DFT results

Calculations on MgIn2S3 (space group P-3m1) with TM yield a density of states within about 0.2 eV of the Fermi energy of 0.381 states/eV per atom.

With vdW-DF-C09, we obtain for FeNiMn2O6 (space group R3) (remark: not the ground state) a density of states within about 0.2 eV of the Fermi energy of 0.570 states/eV per atom, a degree of spin polarisation around EF of -86.11 % and a highest spin moment of any atom of 3.764 μ_B.

Calculations on NiPt3 (space group Pm-3m) (constrained to the NiCd3 lattice) with LDA (VWN) yield a density of states within about 0.2 eV of the Fermi energy of 2.067 states/eV per atom, a degree of spin polarisation around EF of -46.40 % and a highest spin moment of any atom of 0.879 μ_B.

Calculations on RuPd5 (space group C2/m) with optB88-vdW yield a density of states within about 0.2 eV of the Fermi energy of 1.667 states/eV per atom.

Calculations on Sc2CuS (space group Cmcm) with PBEsol yield a density of states within about 0.2 eV of the Fermi energy of 0.535 states/eV per atom.

With HSE06, we obtain for In2B2As3Sb (space group Fmm2) a density of states within about 0.2 eV of the Fermi energy of 0.010 states/eV per atom.

Calculations on MnN2Se2 (space group P-3m1) with rev-vdW-DF2 yield a density of states within about 0.2 eV of the Fermi energy of 0.259 states/eV per atom, a degree of spin polarisation around EF of -48.93 %, a highest spin moment of any atom of 2.720 μ_B, a magnetocrystalline anisotropy energy (positive for an easy axis) of 0.017 meV per atom, a magnetocrystalline anisotropy energy per unit volume (positive values favor an easy axis) of 0.135 MJ/m³ and an orbital contribution to the magnetic moment of the most magnetic element of 0.029 μ_B.

With r2SCAN, we obtain for LaPt (space group P6_3/mmc) a density of states within about 0.2 eV of the Fermi energy of 0.544 states/eV per atom and a mean Fermi velocity ⟨vF⟩ of 5.561 10⁵ m/s.

Calculations on Mg2Pd5P2 (space group P4/mmm) with vdW-DF3-opt2 yield a density of states within about 0.2 eV of the Fermi energy of 0.220 states/eV per atom.

With rSCAN, we obtain for Pd3Al (space group Fm-3m) a density of states within about 0.2 eV of the Fermi energy of 0.361 states/eV per atom and a mean Fermi velocity ⟨vF⟩ of 6.677 10⁵ m/s.

With rev-vdW-DF2, we obtain for Mo2GeSe6 (space group C2/m) (on the lattice of Mo2PtSe6) a density of states within about 0.2 eV of the Fermi energy of 0.334 states/eV per atom.

Calculations on InHfTi2N4 (space group P2/m) ([001]–[010] shear strain: +4.5%) with r2SCAN yield a density of states within about 0.2 eV of the Fermi energy of 0.469 states/eV per atom, an E_strained − E_unstrained of 10.21 meV per atom and a shearing stress (τ) of 6.618 GPa.

With LAK, we obtain for Nb2BiS6 (space group C2/m) a density of states within about 0.2 eV of the Fermi energy of 0.121 states/eV per atom.

Calculations on TaTiPtSe6 (space group Cm) (pressurized to 1 GPa) with rev-vdW-DF2 (remark: doubtful: this method may have relaxed the cell to another structure than the given one) yield a density of states within about 0.2 eV of the Fermi energy of 0.518 states/eV per atom.

With MS0, we obtain for Ta3B4 (space group Immm) ([100]–[001] shear strain: +3%) a density of states within about 0.2 eV of the Fermi energy of 0.258 states/eV per atom.

With PBEsol, we obtain for V3Cr3Ge2 (space group R32) a density of states within about 0.2 eV of the Fermi energy of 0.490 states/eV per atom.

With optB88-vdW, we obtain for 2H-TaS2 (space group P63/mmc) (+0.5% biaxial strain in the (0001) plane) a density of states within about 0.2 eV of the Fermi energy of 0.830 states/eV per atom, an E_strained − E_unstrained of 0.915 meV per atom and an average in-plane normal stress (+ tensile, − compressive) of 1.321 GPa.

Calculations on Ti3NbAl2N2 (space group P3m1) with AM05 yield a density of states within about 0.2 eV of the Fermi energy of 0.459 states/eV per atom.

Calculations on MoRu4Cu (space group I422) (constrained to the MoCo4Cu lattice) with PBEsol yield a density of states within about 0.2 eV of the Fermi energy of 0.875 states/eV per atom.

Calculations on A15 Mo3Si (space group Pm-3n) (-4.5% uniaxial strain along [001]) with optB88-vdW (remark: doubtful) yield a density of states within about 0.2 eV of the Fermi energy of 0.507 states/eV per atom.

With rSCAN, we obtain for Cs2NbBr2I4 (space group I4/mmm) a density of states within about 0.2 eV of the Fermi energy of 1.099 states/eV per atom.

Calculations on Au2SnBi (space group R-3m) with rMS-RPBEl yield a density of states within about 0.2 eV of the Fermi energy of 0.420 states/eV per atom and a mean Fermi velocity ⟨vF⟩ of 10.63 10⁵ m/s.

With N12, we obtain for ScAuIn5 (space group P4/mmm) a density of states within about 0.2 eV of the Fermi energy of 0.451 states/eV per atom.

With PBEsol, we obtain for Cu3Ag2Sn (space group Amm2) a density of states within about 0.2 eV of the Fermi energy of 0.294 states/eV per atom.